triply charged cation [Ce(NH3)(H2O)8]³⁺ in water, tricapped trigonal prismatic, doublet / B3LYP-D4/C-PCM with no outer waters / length of the Ce–ammine bond: 2.654 Å / shortest Ce–OH2 bond length: 2.579 Å / max. cerium–water bond length r(Ce–Ow): 2.637 Å